First-principles data

BiCrSe₂ [R3̄m] by r2SCAN+rVV10 → real part ε_1 of the complex permittivity for 633 nm light 8.1, ε_2 at 633 nm 15
C16H17NO3S2 [P-1] by r2SCAN+rVV10 shifted to the HSE06 gap → E_onset (direct absorption, α = 1/μm) 3.14 eV, calculated blueshift of the absorption onset from the bandgap 0.02 eV, E_onset (direct absorption, α = 10/μm) 3.29 eV, optical absorption coefficient for vertical transitions at a wavelength of 589 nm 0.00 per μm, ideal solar conversion efficiency of a 0.5 micron thick PV cell without phonon-assisted absorption 3.1 %
Mg3Cu2Zn2P4 [P-3m1] by DFT-r2SCAN → closest Cu–P contact distance 2.26 Å, closest Zn–P contact distance 2.39 Å, closest Mg–P contact distance 2.76 Å
Ca8Pt2Au3 [Cmmm] by DFT-r2SCAN → mean Bader effective charge Q_B of Ca 1.31 e, mean Bader effective charge Q_B of Pt -2.49 e, mean Bader effective charge Q_B of Au -1.83 e